{"compound": "decomposition step of surface-bound cyclic C(CH2CH3)CH2CH2CH2CH2 to cyclic C(CH2CH3)CH2CH2CH2CH plus adsorbed H on Ru(10-11)", "method": "rev-vdW-DF2", "remark": "not checked against measurements", "ΔE_rxn (species adsorbed separately) [eV]": -0.76}
{"compound": "dissociative electron capture by gaseous SiCl(NH2)2 to form the SiCl(NH2)⁻ anion and neutral NH2", "method": "PBE0-D3(BJ)//ωB97X-D3(BJ)", "remark": "not checked against measurements", "thermodynamic energy threshold E_thr at 0 K [eV]": 2.30}